Calculated properties

r2SCAN+U predicts that cobalt manganite (I4$_{1}$/amd) has a frequency of the softest optical mode at the Brillouin-zone center of 129 cm-1. r2SCAN predicts that Tc3P (I-42m) has a frequency of the softest optical mode at the Brillouin-zone center of 31 cm-1 and a highest Γ-point phonon frequency without LO–TO splitting of 450 cm-1.